According to PBEsol, Tl2HgSiSe4 in I-42m (+2.4% shear strain between [110] and [001]) has a lowest zone-center optical phonon frequency (negative if imaginary) of 23.83 cm-1.